First-principles data

Compound	System	Functional	Remark	E_seg,min (bulk interstitial reference in RhAl, negative = bound) [eV]
O interstitial at the Σ3 (111)[1-10] symmetric tilt grain boundary in CsCl-type RhAl	one impurity atom per 0.61 nm²	RPBE	not checked against measurements	-1.01